Computed values

With r2SCAN meta-GGA, we obtain for Ti2GdRbO6 (space group Cmc21) a formation energy per atom of -3.23 eV/atom.